Computed values

Mg4SSe2Te (I-42m, #121); r²SCAN; E_f -1.40 eV/atom
Mo3Pt3Co2 (Pmm2, #25), +4.5% [001]/[100] shear strain; PBEsol; magnetic moment per atom 0.36 Bohr magnetons per atom
manganese aluminium boride MAB phase (Cmmm, #65), under biaxial strain of -2.4% in the (100) plane; PBEsol; d_max from Al to its first coordination shell 2.210 Å; out-of-plane strain normal to (100) 1.528 %
Co2Al2Sn (P-3m1, #164), in the unit cell of Co2Al2Ge; r²SCAN; average DOS within approximately ±0.2 eV of the Fermi level 0.536 states/eV per atom
Au2CuPbTe4 (I-42m); r²SCAN; average DOS within approximately ±0.2 eV of the Fermi level 0.489 states/eV per atom
CsRbAgBi (Amm2, #38); r²SCAN; longitudinal wave velocity of the polycrystalline aggregate 2.010 km s⁻¹; transverse acoustic velocity v_T in polycrystalline form 0.999 km s⁻¹; elastic Debye temperature θ_D 95.73 K
Ta5Fe4Cu (P4/mmm, #123); PET-OMat-S (machine-learned potential); volume 14.5 Å³/atom
GeP4S7 (P-3m1, #164); rev-vdW-DF2; effective mass of electrons 0.25 m0